{"compound": "tetragonal Ti3Cu4(1 1 0) slab", "space_group": "I4/mmm, No. 139", "method": "DFT (r2SCAN)", "E_vac − EF [eV]": 4.43}
{"compound": "rhombohedral KYTe2(10-17) slab", "space_group": "R-3m, No. 166", "method": "DFT (r2SCAN)", "surface energy γ [J m-2]": 0.35}
{"compound": "rhombohedral Mn3TeO6(0001) slab", "space_group": "R-3, No. 148", "method": "r2SCAN+U", "E_ads (NH3, metal/metalloid ion site) [eV]": -0.91}
{"compound": "monoclinic ZrTeS(0 0 1) slab", "space_group": "P21/m, No. 11", "method": "r2SCAN+rVV10", "E_vac − EF [eV]": 5.15}
{"compound": "orthorhombic Cu2GeTeS2", "space_group": "Imm2, No. 44", "method": "r2SCANh", "net spin moment [Bohr magnetons per atom]": 0.00}
{"compound": "tetragonal Fe8Ni", "space_group": "I4/mmm, No. 139", "method": "DFT-PBEsol", "computed electronic band gap [eV]": 0.00}
{"compound": "CaAl2SiN4", "space_group": "I-42m", "method": "a calculation of effective masses (r2SCAN on HSE06's structure, without spin-orbit coupling)", "splitting between the top two valence bands at the VBM [eV]": 0.52}
{"compound": "tetragonal Zn2HfO4", "space_group": "P4122, No. 91", "system": "elements: metals", "method": "hybrid DFT (HSE06)", "lowest E_f (antisite pair) [eV]": 0.71}
{"compound": "orthorhombic HoRhO3", "space_group": "Pnma, No. 62", "method": "DFT (r2SCAN)", "bulk elastic modulus [GPa]": 211}
{"compound": "CaBe2Ge2-type SrPd2Sb2(2 0 1) slab", "method": "r2SCAN+rVV10", "surface energy γ [J m-2]": 0.95}
{"compound": "orthorhombic DyMnAl", "space_group": "Imma, No. 74", "method": "DFT (r2SCAN)", "remark": "4f moments left out", "maximum local moment m_max [μB]": 3.77, "energy gain of the FM state over the most stable alternative spin configuration [meV per magnetic atom]": -62.4}
{"compound": "triclinic NaSr2Ge3O8(OH)", "space_group": "P-1, No. 2", "method": "TASK", "computed offset of the lowest direct gap above the band gap from the TASK meta-GGA [eV]": 0.00}